| Crystal | Case | Functional | Remark | Isotropic ⁷³Ge hyperfine coupling a [MHz] | Axial ⁷³Ge hyperfine coupling b (A∥ = a + 2b) [MHz] |
|---|---|---|---|---|---|
| Ge | gold on a lattice site, at the measured lattice, charge 0, spin 1/2, about Cs symmetry, nucleus: Ge with 4 Ge at 2.44 to 2.45 Å, 2.44 Å from the atom with the most spin, mean of 2 alike | r2SCAN on HSE06 geometries | sensitive to the k-mesh; rough, as it's sensitive to the k-mesh; the isotropic part lacks core polarization | -8.33 | -2.24 |
| zincblende Si<sub>0.5</sub>Ge<sub>0.5</sub> | palladium-on-silicon substitution, an ordered alloy, charge -1, spin 1/2, about C1 symmetry, nucleus: Ge with 3 Si at 2.36 to 2.40 Å and 1 Pd at 2.39 Å, 2.39 Å from the atom with the most spin | DD-PBE0 on HSE06 geometries | not the lowest state that a search found; the ground state is unsure; sensitive to the k-mesh; rough, as it's sensitive to the k-mesh; the isotropic part lacks core polarization | -23.3 | -4.29 |